crystal  case  method  remark  result
amorphous In-Ga-Zn oxide (In:Ga:Zn = 2:3:1)  O atom (bonded to 2 In and 2 Ga at 1.87 to 2.18 Å), defect-free, quenched sample 4  r2SCAN meta-GGA  such values missed their lab check; a learned potential made the glass  oxygen-17 quadrupolar coupling C_Q 2.08 MHz; electric field gradient asymmetry parameter 0.56
amorphous InGaZnO₄  O atom (bonded to 2 In and 2 Zn; to 2 In and 1 Zn without the defect; 2.67 Å from the defect) at an O vacancy holding one H (charge -1; as H on metal; the missing O was bonded to 1 Ga and 3 Zn; nearest metals Zn at 1.6 Å, Zn at 1.8 Å, Ga at 1.9 Å, Zn at 2.0 Å and In at 3.4 Å)  HSE06 on r²SCAN geometries  such values missed their lab check; a learned potential made the glass; metals trap two of the electrons, and in HSE06 such forms are almost never as stable as charge +1  oxygen-17 quadrupolar coupling C_Q -3.66 MHz
amorphous InGaO_x (In/Ga = 1/5)  O atom (bonded to 3 Ga; 3.86 Å from the defect) at an O vacancy with one H 3.0 Å away (charge -1; as H on metal; the missing O was bonded to 3 Ga; the metals nearest to the vacant site are Ga at 1.4 Å, Ga at 1.7 Å, Ga at 2.2 Å, Ga at 3.5 Å and Ga at 3.5 Å)  r2SCAN meta-GGA  such values missed their lab check; a learned potential made the glass; metals trap two of the electrons, and in HSE06 such forms are almost never as stable as charge +1; includes a lasting rearrangement of the glass  oxygen-17 quadrupolar coupling C_Q 5.02 MHz; electric field gradient asymmetry parameter 0.44
amorphous GaZnO_x (Ga/Zn = 1/1)  O atom (bonded to 1 Ga and 3 Zn; 3.44 Å from the defect) at interstitial H (charge -1; as a hydroxyl; nearest metals Zn at 2.4 Å, Ga at 2.5 Å, Ga at 2.6 Å, Zn at 2.7 Å and Ga at 3.0 Å)  HSE06 on r²SCAN geometries  such values missed their lab check; a learned potential made the glass; metals trap two of the electrons; includes a lasting rearrangement of the glass  oxygen-17 quadrupolar coupling C_Q -3.49 MHz
amorphous GaZnO_x (Ga/Zn = 1/2)  O atom (bonded to 1 Ga and 3 Zn; 3.05 Å from the defect) at an O vacancy holding one H (charge -1; as H on metal; the missing O was bonded to 2 Ga and 1 Zn; nearest metals Zn at 1.8 Å, Ga at 1.9 Å, Ga at 2.1 Å, Zn at 2.7 Å and Ga at 3.4 Å)  HSE06 on r²SCAN geometries  such values missed their lab check; a learned potential made the glass; metals trap two of the electrons, and in HSE06 such forms are almost never as stable as charge +1  oxygen-17 quadrupolar coupling C_Q 2.32 MHz
amorphous In-Zn oxide (In:Zn = 1:1)  O atom (bonded to 1 In and 2 Zn; to 2 In and 2 Zn without the defect; 2.84 Å from the defect) at an O vacancy with one H 3.4 Å away (charge -1; as H on metal; the missing O was bonded to 3 In and 1 Zn; the metals nearest to the vacant site are Zn at 1.6 Å, In at 1.9 Å, In at 1.9 Å, In at 2.8 Å and In at 3.4 Å)  HSE06 on r²SCAN geometries  such values missed their lab check; a learned potential made the glass; it may ionize in a larger cell; metals trap two of the electrons, and in HSE06 such forms are almost never as stable as charge +1  oxygen-17 quadrupolar coupling C_Q 5.50 MHz
amorphous Ga2O3  O atom (bonded to 3 Ga at 1.83 to 1.93 Å), defect-free, quenched sample 7  HSE06 on r²SCAN geometries  such values missed their lab check; a learned potential made the glass  oxygen-17 quadrupolar coupling C_Q 5.70 MHz
amorphous In-Ga-Zn oxide (In:Ga:Zn = 1:4:1)  O atom (bonded to 2 In and 1 Zn; 3.17 Å from the defect) at an O vacancy (charge +2; the missing O was bonded to 1 In, 1 Ga and 1 Zn; nearest metals Ga at 2.4 Å, Zn at 2.6 Å, In at 2.6 Å, Ga at 2.8 Å and Ga at 2.9 Å)  r2SCAN meta-GGA  such values missed their lab check; a learned potential made the glass  oxygen-17 quadrupolar coupling C_Q 4.76 MHz; electric field gradient asymmetry parameter 0.37
amorphous InGaZnO_x (In/Ga/Zn molar ratio 4/1/1)  O atom (bonded to 3 In and 1 Zn; 2.94 Å from the defect) at an O vacancy (charge +2; the missing O was bonded to 3 In and 2 Zn; nearest metals In at 2.3 Å, Zn at 2.5 Å, In at 2.5 Å, Zn at 2.5 Å and In at 2.6 Å)  LAK on r²SCAN geometries  such values missed their lab check; a learned potential made the glass; includes a lasting rearrangement of the glass  oxygen-17 quadrupolar coupling C_Q -2.21 MHz
amorphous InGaZnO_x (In/Ga/Zn molar ratio 1/2/1)  O atom (bonded to 2 Ga and 1 Zn; 3.50 Å from the defect) at an O vacancy (charge 0; the missing O was bonded to 1 In, 1 Ga and 1 Zn; nearest metals Ga at 1.7 Å, Zn at 1.7 Å, In at 2.9 Å, Ga at 3.1 Å and Ga at 3.2 Å)  r2SCAN meta-GGA  such values missed their lab check; a learned potential made the glass; includes a lasting rearrangement of the glass  oxygen-17 quadrupolar coupling C_Q 4.61 MHz; electric field gradient asymmetry parameter 0.66
amorphous InGaO_x (In/Ga = 1/2)  O atom (bonded to 3 Ga; 2.84 Å from the defect) at an O vacancy holding one H (charge +1; as H on metal; the missing O was bonded to 3 Ga; nearest metals Ga at 1.9 Å, Ga at 1.9 Å, Ga at 2.6 Å, In at 3.2 Å and Ga at 3.3 Å)  HSE06 on r²SCAN geometries  such values missed their lab check; a learned potential made the glass  oxygen-17 quadrupolar coupling C_Q 6.25 MHz
amorphous InZnO_x (In/Zn = 2/1)  O atom (bonded to 3 In and 1 Zn; 3.95 Å from the defect) at an O vacancy holding one H (charge +1; as H on metal; the missing O was bonded to 3 In and 1 Zn; nearest metals Zn at 2.0 Å, In at 2.1 Å, In at 2.2 Å, In at 2.8 Å and In at 3.5 Å)  HSE06 on r²SCAN geometries  such values missed their lab check; a learned potential made the glass  oxygen-17 quadrupolar coupling C_Q 3.30 MHz
amorphous InGaZnO_x (In/Ga/Zn molar ratio 10/1/1)  O atom (bonded to 3 In; 3.71 Å from the defect) at interstitial H (charge -1; as a hydroxyl; nearest metals In at 2.3 Å, Zn at 2.4 Å, In at 2.5 Å, In at 2.7 Å and In at 2.9 Å)  r2SCAN meta-GGA  such values missed their lab check; a learned potential made the glass; it may ionize in a larger cell; metals trap two of the electrons, and in HSE06 such forms are almost never as stable as charge +1; includes a lasting rearrangement of the glass  oxygen-17 quadrupolar coupling C_Q 4.55 MHz; electric field gradient asymmetry parameter 0.68
amorphous InGaO_x (In/Ga = 2/1)  O atom (bonded to 2 In and 1 Ga; 3.52 Å from the defect) at interstitial H (charge -1; as H on metal; nearest metals Ga at 1.8 Å, In at 1.9 Å, Ga at 2.5 Å, Ga at 2.9 Å and Ga at 3.1 Å)  LAK on r²SCAN geometries  such values missed their lab check; a learned potential made the glass; usually not the lowest form at this charge  oxygen-17 quadrupolar coupling C_Q 4.78 MHz
amorphous In-Zn oxide (In:Zn = 1:2)  O atom (of a hydroxyl; neighbours Zn at 1.97 Å (which has 4 O), Zn at 2.02 Å (4 O), Zn at 2.14 Å (4 O); H at 0.969 Å; 0.97 Å from the defect) at interstitial H (charge -1; as a hydroxyl; nearest metals Zn at 2.5 Å, Zn at 2.6 Å, Zn at 2.7 Å, Zn at 2.8 Å and Zn at 2.9 Å)  HSE06 on r²SCAN geometries  such values missed their lab check; a learned potential made the glass; it may ionize in a larger cell; metals trap two of the electrons, and in HSE06 such forms are almost never as stable as charge +1; includes a lasting rearrangement of the glass  oxygen-17 quadrupolar coupling C_Q -6.83 MHz; electric field gradient asymmetry parameter 0.13
amorphous InGaZnO_x (In/Ga/Zn molar ratio 1/3/6)  O atom (bonded to 1 In and 3 Zn; 2.76 Å from the defect) at interstitial H (charge +1; as a hydroxyl; nearest metals Zn at 2.4 Å, Zn at 2.4 Å, Zn at 2.5 Å, In at 2.8 Å and Ga at 2.8 Å)  LAK on r²SCAN geometries  such values missed their lab check; a learned potential made the glass; includes a lasting rearrangement of the glass  oxygen-17 quadrupolar coupling C_Q -2.11 MHz
amorphous In-Ga oxide (In:Ga = 1:1)  O atom (bonded to 3 In; 3.09 Å from the defect) at an O vacancy (charge 0; the missing O was bonded to 3 In and 1 Ga; nearest metals Ga at 1.6 Å, In at 2.1 Å, In at 2.3 Å, In at 2.6 Å and In at 3.2 Å)  LAK on r²SCAN geometries  such values missed their lab check; a learned potential made the glass  oxygen-17 quadrupolar coupling C_Q 5.73 MHz
amorphous GaZnO_x (Ga/Zn = 2/1)  O atom (bonded to 2 Ga and 2 Zn; to 2 Ga and 1 Zn without the defect; 2.57 Å from the defect) at an O vacancy (charge +2; the missing O was bonded to 2 Ga and 1 Zn; nearest metals Ga at 2.0 Å, Ga at 2.3 Å, Zn at 2.5 Å, Ga at 3.1 Å and Ga at 3.4 Å)  r2SCAN meta-GGA  such values missed their lab check; a learned potential made the glass; includes a lasting rearrangement of the glass; the sign means little, as η is near 1  oxygen-17 quadrupolar coupling C_Q 2.91 MHz; electric field gradient asymmetry parameter 0.92
amorphous In-Ga-Zn oxide (In:Ga:Zn = 1:1:4)  O atom (bonded to 3 Zn; to 1 In and 3 Zn without the defect; 3.40 Å from the defect) at an O vacancy with one H 3.6 Å away (charge -1; as H on metal; the missing O was bonded to 2 In and 2 Zn; the metals nearest to the vacant site are In at 1.8 Å, In at 2.1 Å, Zn at 2.3 Å, Zn at 2.4 Å and In at 3.5 Å)  LAK on r²SCAN geometries  such values missed their lab check; a learned potential made the glass; it may ionize in a larger cell; metals trap two of the electrons, and in HSE06 such forms are almost never as stable as charge +1  oxygen-17 quadrupolar coupling C_Q 2.82 MHz
amorphous Ga-Zn oxide (Ga:Zn = 1:5)  O atom (bonded to 4 Zn at 1.92 to 2.01 Å), defect-free, quenched sample 3  r2SCAN meta-GGA  such values missed their lab check; a learned potential made the glass  oxygen-17 quadrupolar coupling C_Q 2.35 MHz; electric field gradient asymmetry parameter 0.59
amorphous InGaZnO_x (In/Ga/Zn molar ratio 2/1/2)  O atom (bonded to 2 In and 1 Zn at 1.92 to 2.10 Å), pristine structure from quench run 5  HSE06 on r²SCAN geometries  such values missed their lab check; a learned potential made the glass  oxygen-17 quadrupolar coupling C_Q 5.54 MHz
amorphous InGaZnO_x (In/Ga/Zn molar ratio 5/1/6)  O atom (bonded to 1 In, 1 Ga and 1 Zn; to 2 In, 1 Ga and 1 Zn without the defect; 3.28 Å from the defect) at an O vacancy with one H 3.3 Å away (charge -1; as H on metal; the missing O was bonded to 2 In and 2 Zn; the metals nearest to the vacant site are In at 1.6 Å, Zn at 1.8 Å, Zn at 2.0 Å, Zn at 2.3 Å and Zn at 3.6 Å)  HSE06 on r²SCAN geometries  such values missed their lab check; a learned potential made the glass; it may ionize in a larger cell; metals trap two of the electrons, and in HSE06 such forms are almost never as stable as charge +1  oxygen-17 quadrupolar coupling C_Q 4.34 MHz
amorphous InGaZnO_x (In/Ga/Zn molar ratio 3/2/1)  O atom (bonded to 1 In and 2 Ga at 1.85 to 2.07 Å), pristine structure from quench run 5  HSE06 on r²SCAN geometries  such values missed their lab check; a learned potential made the glass  oxygen-17 quadrupolar coupling C_Q 5.45 MHz
amorphous InGaZnO_x (In/Ga/Zn molar ratio 2/1/3)  O atom (bonded to 2 In, 1 Ga and 1 Zn at 1.82 to 2.63 Å), pristine structure from quench run 3  r2SCAN meta-GGA  such values missed their lab check; a learned potential made the glass; the sign means little, as η is near 1  oxygen-17 quadrupolar coupling C_Q -3.23 MHz; electric field gradient asymmetry parameter 0.91
amorphous In-Ga-Zn oxide (In:Ga:Zn = 3:1:1)  O atom (neighbours In at 2.15 Å (which has 5 O), In at 2.17 Å (5 O), In at 2.27 Å (6 O), In at 2.38 Å (6 O); 2.65 Å from the defect) at an O vacancy (charge +2; the missing O was bonded to 4 In; nearest metals In at 2.2 Å, In at 2.4 Å, In at 2.5 Å, In at 2.8 Å and Zn at 3.3 Å)  HSE06 on r²SCAN geometries  such values missed their lab check; a learned potential made the glass; includes a lasting rearrangement of the glass; the sign means little, as η is near 1  oxygen-17 quadrupolar coupling C_Q 2.90 MHz; electric field gradient asymmetry parameter 1
amorphous GaZnO_x (Ga/Zn = 5/1)  O atom (bonded to 2 Ga and 1 Zn; 2.06 Å from the defect) at interstitial H (charge +1; as a hydroxyl; nearest metals Ga at 2.4 Å, Zn at 2.5 Å, Ga at 3.0 Å, Ga at 3.1 Å and Ga at 3.2 Å)  HSE06 on r²SCAN geometries  such values missed their lab check; a learned potential made the glass  oxygen-17 quadrupolar coupling C_Q 3.69 MHz
amorphous InGaO_x (In/Ga = 3/1)  O atom (bonded to 3 In and 1 Ga; 3.86 Å from the defect) at an O vacancy (charge +2; the missing O was bonded to 2 In and 1 Ga; nearest metals Ga at 2.0 Å, In at 2.5 Å, In at 3.0 Å, In at 3.2 Å and Ga at 3.4 Å)  LAK on r²SCAN geometries  such values missed their lab check; a learned potential made the glass; includes a lasting rearrangement of the glass  oxygen-17 quadrupolar coupling C_Q 2.55 MHz
amorphous InZnO_x (In/Zn = 5/1)  O atom (bonded to 3 In; to 4 In without the defect; 2.84 Å from the defect) at an O vacancy holding one H (charge +1; as H on metal; the missing O was bonded to 2 In and 1 Zn; nearest metals Zn at 1.9 Å, In at 2.2 Å, In at 2.6 Å, Zn at 2.7 Å and In at 3.3 Å)  LAK on r²SCAN geometries  such values missed their lab check; a learned potential made the glass; includes a lasting rearrangement of the glass  oxygen-17 quadrupolar coupling C_Q 3.07 MHz
amorphous InGaZnO_x (In/Ga/Zn molar ratio 1/1/2)  O atom (bonded to 2 Ga and 1 Zn; 3.39 Å from the defect) at an O vacancy holding one H (charge +1; as H on metal; the missing O was bonded to 2 Ga and 1 Zn; nearest metals Ga at 1.8 Å, Zn at 2.2 Å, Ga at 2.9 Å, Zn at 3.1 Å and Zn at 3.2 Å)  LAK on r²SCAN geometries  such values missed their lab check; a learned potential made the glass; includes a lasting rearrangement of the glass  oxygen-17 quadrupolar coupling C_Q 4.44 MHz
amorphous InGaZnO_x (In/Ga/Zn molar ratio 5/1/3)  O atom (bonded to 2 In and 2 Zn; 2.98 Å from the defect) at an O vacancy holding one H (charge -1; as H on metal; the missing O was bonded to 3 In and 1 Zn; nearest metals In at 2.0 Å, In at 2.0 Å, Zn at 2.3 Å, In at 2.5 Å and In at 3.7 Å)  r2SCAN meta-GGA  such values missed their lab check; a learned potential made the glass; it may ionize in a larger cell; metals trap two of the electrons, and in HSE06 such forms are almost never as stable as charge +1  oxygen-17 quadrupolar coupling C_Q 2.03 MHz; electric field gradient asymmetry parameter 0.63
amorphous In-Zn oxide (In:Zn = 1:5)  O atom (bonded to 4 Zn; 3.32 Å from the defect) at interstitial H (charge -1; as H on metal; nearest metals Zn at 1.7 Å, Zn at 1.7 Å, Zn at 1.9 Å, Zn at 3.1 Å and Zn at 3.2 Å)  r2SCAN meta-GGA  such values missed their lab check; a learned potential made the glass; usually not the lowest form at this charge  oxygen-17 quadrupolar coupling C_Q 2.71 MHz; electric field gradient asymmetry parameter 0.69